Within WC, Mn₃IrP in P-4m2, #115 is found to have a magnetic moment per atom of 0.0 Bohr magnetons per atom. Within PET-OMAD-S (machine-learned potential), PbSi₄CGe₄ in R3m, #160 (at 3 GPa) is found to have a volume per atom of 19 Å³ per atom. SnS₂ (stannic sulfide) in I-42d, #122 was studied in r2SCAN+D3(BJ), where its volume per atom equals 27 Å³ per atom. Within MACE-MPA-0 (machine-learned potential), Sn₅Si₉ in Imm2, #44 is found to have a lowest optical-branch frequency at the BZ center (negative for an imaginary mode) of 17.47 1/cm.